DFT results

Crystal & Symmetry & System & Method & Remark & Result \\
\hline
monoclinic FePtBi$_6$ & No. 12 & - & PET-OMat-S (machine-learned potential) & - & lowest optical phonon frequency at Γ (imaginary shown as negative) 37.66 1/cm \\
W8Re & I4/mmm & - & PET-OMat-S (machine-learned potential) & - & lowest optical phonon frequency at Γ (imaginary shown as negative) 109.5 1/cm \\
triclinic C$_{18}$H$_{10}$Cl$_2$O$_2$S$_2$ & No. 2 & -1.2% uniaxial strain along [100] & r2SCAN+D3(BJ) & - & lowest optical phonon frequency at Γ (imaginary shown as negative) 57.27 1/cm \\
BeZnSeTe & Pmm2 & - & DFT (r2SCAN) & - & lowest optical phonon frequency at Γ (imaginary shown as negative) 85.76 1/cm; mean high-frequency relative permittivity 6.721; long-wavelength index of refraction (isotropic average) 2.592 \\
trigonal Ca$_3$Sc$_3$Si$_2$TaO$_{14}$ & No. 150 & - & MACE-MPA-0 (machine-learned potential) & - & lowest optical phonon frequency at Γ (imaginary shown as negative) -91.53 1/cm \\
hexagonal Mg$_3$Y$_3$CuSi$_2$ & No. 189 & - & DFT-PBEsol & - & lowest optical phonon frequency at Γ (imaginary shown as negative) 116.5 1/cm \\
monoclinic Co$_2$PdFe$_2$ & No. 12 & - & EAM (force field) & - & lowest optical phonon frequency at Γ (imaginary shown as negative) 153.4 1/cm \\
Sr2FeNbO6 & C2/m & - & DFT-PBEsol & not the ground state & lowest optical phonon frequency at Γ (imaginary shown as negative) 36.50 1/cm \\